DFT results

According to r2SCAN+rVV10, CuMnAs(100)/Bi2O2Se(101) has a shortest film–substrate distance of 1.87 Å and a dipole potential step across the interface of 0.591 eV.